DFT results

With r²SCAN, we obtain for cobalt boride (Co3B2) (P4/mbm, tetragonal) a density of 7.91 g/cm³, an energy above competing phases of 116 meV/atom, a cohesive energy of 5.43 eV/atom and a states at Fermi level of 0.55 per eV per atom.